Simulation summary

compound  symmetry  system  method  theoretical energy band gap [eV]
Co5Ga6  Immm, no. 71  uniaxially strained by +2% along [100]  MS-PBEl  0.00